Task: estimate the r2SCAN+rVV10 shifted to the HSE06 gap result for Mg2In2Se4S (No. 164).
Answer: refractive index perpendicular to the c axis at 589 nm 2.57 and index of refraction along c at a wavelength of 589 nm 2.95

Q: What does r2SCAN+rVV10 give for TlIBr5 (P-1)?
A: The main component Vzz of the EFG tensor at Tl is -49.8 ×10²¹ V/m² and the electric field gradient asymmetry η at the thallium nucleus is 0.29.

Q: What does DFT-r2SCAN give for YPtCu (No. 187)?
A: The mean net atomic charge of Y from Bader analysis is 1.82 e, the mean net atomic charge of Pt from Bader analysis is -1.51 e and the mean net atomic charge of Cu from Bader analysis is -0.32 e.

Q: What does r2SCAN+rVV10 give for C17H15ClO2 (No. 4)?
A: The electron occupation of the 3p subshell per chlorine atom is 5.1 and the DOS-weighted average of E − E_VBM over occupied Cl 3p states is -3.66 eV.

Q: What does DFT-r2SCAN give for MgWRu2 (No. 225)?
A: The modulus of rigidity (G) is 127 GPa, the Young's modulus E is 326 GPa, the transverse contraction ratio is 0.28, the theoretical density is 11.7 g/cm3, the B is 246 GPa and the universal anisotropy factor AU is 0.03.

Task: estimate the r2SCAN shifted to the HSE06 gap result for Li2GdScF8 (I-4).
Answer: n(0) 1.51, high-frequency relative permittivity 2.27, real refractive index (589 nm) 1.51, long-wavelength refractive-index anisotropy 0.011, birefringence value (Δn) at λ = 589 nm 0.011 and V-number 95

Task: estimate the r2SCAN+rVV10 result for rhenium ditelluride (No. 2).
Answer: CBM effective mass 1.10 m0

Q: What does r2SCAN+U+rVV10 give for MnAl2Br2Cl6 (No. 12)?
A: The b-axis electron effective mass is 40 m0.

Q: What does DFT-r2SCAN give for La2Mn3Si5 (No. 2)?
A: The electron occupation of the 3p subshell per silicon atom is 3.0 and the Si 3p-band center vs. EF (occupied states) is -3.46 eV.

Task: estimate the r2SCAN shifted to the HSE06 gap result for Li2C2 (Immm).
Answer: n(0) 1.83, high-frequency relative permittivity 3.34, real refractive index (589 nm) 1.87, long-wavelength refractive-index anisotropy 0.342, birefringence value (Δn) at λ = 589 nm 0.382 and V-number 26

Q: What does DFT-r2SCAN give for LaIrAs2 (Cmcm)?
A: The density of states at the Fermi energy including spin-orbit interaction is 0.31 per eV per atom.

Task: estimate the r2SCAN+rVV10 result for CsCoRhSe3 (No. 11).
Answer: theoretical smallest valence-to-conduction band separation at the same k-point 0.77 eV